DFT results

RPBE predicts that interstitial N at the Σ5 (310)[001] symmetric tilt grain boundary in CsCl-type RuAl (1.18 solute atoms per nm²) (remark: not checked against measurements) has a segregation energy at the most favourable site relative to the corresponding bulk RuAl site, negative if bound of -0.72 eV.